crystal & space group & case & functional & remark & result & lab value \\
\hline
ZnTe & F-43m & - & LDA & - & lattice parameter along the a axis 5.973 Å; calculated density 6.014 g/cm^3; ⟨dNN⟩ 2.587 Å; min. internuclear distance 2.587 Å & a = 6.104 Å (300 K), density = 5.636 g/cm³ (cubic, single crystal, 298 K) \\
orthorhombic KBiHf2O6 & Amm2, No. 38 & - & SevenNet-l3i5 (machine-learned potential) & - & atomic volume 14 Å³/atom & - \\
rhombohedral NaLiNb2O6 & R3, No. 146 & neutral Nb-site vacancy (V_Nb) (3-fold site), 40-atom supercell, elemental reference states & PBE & - & formation enthalpy 14.2 eV & - \\
Mg2CdZnS4 & P3m1 & (11-20) surface, 10.1 Å film & PBE & - & specific surface energy 0.4 J/m^2 & - \\
FeCoNi2 & Pmmm & - & PW91 & - & magnetic moment per atom 1.4 μB/atom & - \\
orthorhombic KLiHfN2 & Pmm2, No. 25 & neutral Li-site vacancy (V_Li), supercell size: 30 atoms & PBE & - & total magnetization of the cell 0.999 μB; maximum spin magnetic moment on a single atom 0.078 μB & - \\
trigonal MgZnO2 & P3m1, No. 156 & (11-20) surface plane, 4.9 Å thick & PBE+D3 & doubtful: it includes the strain energy of another functional's geometry & specific surface energy 1.5 J/m^2 & - \\
cassiterite (SnO2) & - & (100) surface plane, 4.8 Å thick & PBEsol & - & specific surface energy 1.3 J/m^2 & - \\
tetragonal HgIn2 & I4/mmm, No. 139 & - & PET-MAD-S 1.6 (machine-learned potential) & - & atomic volume 26 Å³/atom & - \\
W2Se3Te & P3m1 & neutral W vacancy (next to 6 Se), 24-atom cell, from the pure elements & LDA & doubtful: it includes the strain energy of another functional's geometry & formation enthalpy 4.8 eV & - \\
zinc-blende ZnSe & F-43m, No. 216 & (110) surface plane, 13.9 Å thick & PBEsol & - & ⟨dNN⟩ 2.410 Å; vertical distance between the film's topmost and bottommost nuclei 12.31 Å; min. internuclear distance 2.377 Å & - \\
tetragonal MgCrO4 & I4_1/amd, No. 141 & (110) surface plane, 4.7 Å thick & PBEsol & doubtful & ionization energy 7.6 eV & - \\
SiSeS & I212121 & - & SevenNet-l3i5+D3(BJ) (machine-learned potential) & - & Hill-averaged shear modulus GH 18.45 GPa; polycrystalline Young's modulus (Hill) 45.32 GPa; mixing energy relative to SiS2 and SiSe2 in the I-42d structure 6.590 meV/atom; ν (Hill average) 0.229; aggregate compressional wave velocity VP 3.962 km/s; S-wave velocity of the polycrystalline material 2.350 km/s & - \\
trigonal Cd2PI & P3m1, No. 156 & (11-20) surface plane, 4.3 Å thick & r²SCAN & - & EA 3.3 eV & - \\
Ti2SiGe & C2/m & - & r²SCAN & - & min. internuclear distance 2.606 Å & - \\
hexagonal NbSeTe & P6_3mc, No. 186 & 2D sheet, 1-layer & MACE-MPA-0 (machine-learned potential) & doubtful: it includes the strain energy of another functional's geometry & ΔHf -0.7 eV atom⁻¹ & - \\